First-principles data

H-doped Rh Σ5 (210)[001] symmetric tilt grain boundary (fcc), optimal segregation site, A = 0.81 nm² per solute atom / r2SCAN / shortest H-Rh distance from the solute 1.86 Å / Bader charge of the H solute -0.09 e / Voronoi volume of the H solute 9.8 Å³